First-principles data

MgZnPI (P3m1), (11-20) surface, 4.3 Å film by HSE06 => computed VBM–CBM gap 3.1 eV
Li2MgZrO4 (I-4m2), (100) surface, 10.5 Å film by PBEsol => computed VBM–CBM gap 3.1 eV